Calculated properties

We ran RPBE on Mg at the Σ5 (310)[001] symmetric tilt grain boundary in fcc Rh (1.09 solute atoms per nm²) (remark: the same calculation in r2SCAN missed its lab check) and found that its segregation energy from its most stable site in bulk Rh (negative if bound) (most stable site) is -0.50 eV.